Task: estimate the r²SCAN result for Ir6Hf3Sc2Y (Immm, no. 71).
Answer: mean distance from Y to its 14 nearest neighbours 3.064 Å

Q: What does GGA-PBEsol give for Pb4Li4YGdCa2 (C2/m, no. 12)?
A: The mean distance from Y to its 14 nearest neighbours is 3.311 Å and the mean distance from Gd to its 14 nearest neighbours is 3.315 Å.